We ran DFT (r2SCAN) on Pr4Co2Sn5 [C2/m] and found that its heat of formation is -0.63 eV atom⁻¹.

When Dy3Pd2In3 [Cmcm] is calculated with r2SCAN+rVV10, the heat of formation is -0.77 eV atom⁻¹.

When Bi₂FeO₆ [P1̄, triclinic] is calculated with DFT (r2SCAN), the heat of formation is -1.16 eV atom⁻¹.

We ran DFT (r2SCAN) on ScMg2Al [P4mm] and found that its heat of formation is -0.14 eV atom⁻¹.

When MnRhGe₄ [I4/mcm, tetragonal] is calculated with DFT (r2SCAN), the heat of formation is -0.12 eV atom⁻¹.

We ran DFT (PBEsol) on MgSn₃ [Pm3̄m, cubic] and found that its heat of formation is -0.07 eV atom⁻¹.

When Sc₄S₃ [Cmmm, orthorhombic] is calculated with DFT (r2SCAN), the heat of formation is -1.81 eV atom⁻¹.

We ran DFT (r2SCAN) on spinel ZnGa2O4 [Fd-3m] and found that its heat of formation is -2.00 eV atom⁻¹.

We ran DFT (r2SCAN) on MnFeB₂ [Pmc2₁, orthorhombic] and found that its heat of formation is -0.37 eV atom⁻¹.

When P₂Te₃ [R3̄m, rhombohedral] is calculated with r2SCAN+D4, the heat of formation is 0.20 eV atom⁻¹.

When CrFe3B2 [Fmm2] is calculated with revTPSS, the heat of formation is -0.34 eV atom⁻¹.

We ran DFT (r2SCAN) on Y₂PS [R3̄m, rhombohedral] and found that its heat of formation is -2.14 eV atom⁻¹.

When Ca₄LaTe₅ [I4/mmm, tetragonal] is calculated with DFT (r2SCAN), the heat of formation is -1.89 eV atom⁻¹.

When BaY₂F₈ [C2/m, monoclinic] is calculated with DFT (r2SCAN), the heat of formation is -4.44 eV atom⁻¹.

When ordered In₀.₁₂₅Ga₀.₈₇₅Sb [F4̄3m, cubic] is calculated with r2SCAN+rVV10, the heat of formation is -0.20 eV atom⁻¹.

When Ca₃Pt₃Al [Cmcm, orthorhombic] is calculated with DFT (r2SCAN), the heat of formation is -1.03 eV atom⁻¹.